First-principles data

crystal & space group & case & method & remark & result \\
\hline
GaS5ScSr2 & No. 36 & F substituting for S, Wyckoff site 4a, (x, y, z) = (0, 0.35, 0.68), atomic chemical potentials minimizing the defect formation energy & r2SCAN with HSE06 band edges & further charges may be stable & defect formation energy ΔHD,q (q = +1, EF = EV) -1.07 eV; defect formation energy ΔHD,q (q = 0, EF = EV) 1.56 eV; defect formation energy ΔHD,q (q = -1, EF = EV) 4.98 eV \\
elemental silicon (Si) & - & Ar interstitial, defect formation energy minimized over growth conditions & r2SCAN with HSE06 band edges & - & defect formation energy ΔHD,q (q = 0, EF = EV) 6.64 eV \\
Ba4SrSn5O15 & P4/mmm & (001) surface, ending in SnO2 over BaO, SnO2, BaO, SnO2 and SrO, from the bulk band edges & DFT (r2SCAN) & - & ionisation energy 5.89 eV \\
tetradymite-type Bi2SeTe2 & No. 166 & Eu substituting for Bi & r2SCAN+rVV10 with HSE06 band edges & further charges may be stable & 0–0 transition energy for electron capture starting from charge state 0 0.42 eV; reorganisation energy λ for electron capture by a centre of charge 0 0.07 eV; PL band maximum ħω_max for radiative capture of a CBM electron in charge state 0 0.35 eV; free-to-bound emission linewidth at room temperature (electron capture in charge state 0) 0.14 eV \\
AlGa3Sb4 (210) surface & No. 215 & top layer a half layer of Ga, then 2 Sb & r2SCAN+rVV10 & - & filled surface-state level above Ev 0.30 eV; lowest empty surface level below the bottom of the conduction band 0.18 eV; tensile surface stress τ averaged over in-plane directions 1.1 N/m \\
K3Cd2SbO6 & C2/m & O vacancy, site 4i at 0.27 0 0.69, in the growth that favours it most & r2SCAN with HSE06 band edges & further charges may be stable & energy of defect formation with the Fermi level at the gap centre 0.77 eV \\
HPaSe2 & No. 160 & - & r2SCAN+rVV10 & - & shortest Pa–H distance 2.24 Å; shortest Pa–Se distance 2.85 Å \\
c-indium sesquioxide & - & pair made of Zn substituting for In and Ge substituting for In & hybrid DFT (HSE06) & the host may rearrange around Zn_In(+1) & E_bind for Fermi level at the host's own trapped hole's level (isolated defects minus complex) -0.29 eV \\